DFT results

At the r2SCAN meta-GGA level, Sr5Rh2Bi (I4/mcm, No. 140) shows an ε′(633 nm) of 4.3 and an Im(ε) at 633 nm of 12.